Simulation summary

| compound | symmetry | system | theory | remark | B0 [GPa] |
|---|---|---|---|---|---|
| Nb1 Ni1 Pd1 | Pmmm | superlattice with 1/1 periodicity | SevenNet-l3i5 (machine-learned potential) | - | 199 |
| LiIr2Si | Fm-3m | - | r2SCAN | - | 253 |
| Co2Cu3Pd3 | Pmmm | 1 + 1 superlattice | EAM (force field) | doubtful: it relaxed to a cell whose proportions differ from the given one's by over 8% | 148 |
| B1 yttrium nitride | - | - | PBEsol | - | 171 |
| Ag2 As1 Ca1 P1 Sr1 | P3m1 | superlattice with 1/1 periodicity | PET-OMAD-S (machine-learned potential) | - | 59 |
| La1 O1 Rh2 Si2 | I4/mmm | - | SevenNet-l3i5 (machine-learned potential) | - | 155 |
| Co1 Cr2 Ir2 Ni1 | P-1 | superlattice with 2/2 periodicity | MACE-MPA-0 (machine-learned potential) | - | 247 |
| Ag1 H4 Li3 S4 | P2 | - | PET-OMat-S (machine-learned potential) | - | 23 |